Calculated properties

Crystal & Symmetry & Method & Formation energy from the elements [eV/atom] \\
\hline
KCoMn$_2$Br$_8$ & P2/m & r²SCAN+U+rVV10 & -1.05 \\
CsC6HO4Cl2·2H2O & P21/c & r²SCAN+rVV10 & -0.82 \\